Formula; Symmetry; Method; Result
Zr3B4; Immm; PET-OMAD-S (machine-learned potential); formation energy from the elements -0.92 eV/atom
ordered W0.8Mo0.2C; P-6m2; r2SCAN-L; formation energy from the elements -0.21 eV/atom
Mo2 W7; P-3m1; GGA-PBEsol; bulk modulus B0 314 GPa
C1 N2 Ti1 W2; P3m1; optB86b-vdW; computed energy band gap 0.00 eV